First-principles data

dissociation of TiCl₄* into TiCl₃* and Cl* on the Si-terminated TiSi(210) surface (lattice parameters b < c < a) | rev-vdW-DF2 | d(Ti–Cl) at the transition state for the bond being cleaved: 2.88 Å | absolute value of the transition-state imaginary frequency, frozen slab: 49 cm-1 | net adsorbate charge at the transition state from Bader analysis: -1.04 e | ZPE(TS) − ZPE(reactant state): -0.02 eV
the reaction Ti(CH3)Cl3* + Si* → Ti(CH3)Cl2* + SiCl* on Si-terminated C49-TiSi2(021) (axes a < c < b) | rev-vdW-DF2 | d(Ti–Cl) at the transition state for the bond being cleaved: 2.39 Å | d_TS(Cl-Si), forming bond: 2.32 Å | absolute value of the transition-state imaginary frequency, frozen slab: 23 cm-1 | net adsorbate charge at the transition state from Bader analysis: -0.22 e | ZPE(TS) − ZPE(reactant state): -0.03 eV
the reaction Ti(N(CH3)2)2Cl2* + Al(CH3)2Cl* → Ti(N(CH3)2)2Cl* + Al(CH3)2Cl2* on Al-terminated γ-TiAl(110) | rev-vdW-DF2 (remark: close to its periodic image, so may depend on the cell's size; further bonds break past the saddle) | d(Ti–Cl) at the transition state for the bond being cleaved: 3.95 Å | d_TS(Cl-Al), forming bond: 3.14 Å | absolute value of the transition-state imaginary frequency, frozen slab: 40 cm-1 | net adsorbate charge at the transition state from Bader analysis: -2.81 e | ZPE(TS) − ZPE(reactant state): -0.02 eV